Compound & Space group & System & Functional & Result \\
\hline
ordered Mg$_{0.25}$Hg$_{0.5}$Cd$_{0.25}$Se & I$\bar{4}$2m & - & r²SCAN & electron band mass 0.09 m₀ \\
CaNiGa$_2$ & Cmcm & (010)-oriented surface, treated as non-magnetic & r²SCAN & surface energy 0.89 J/m2 \\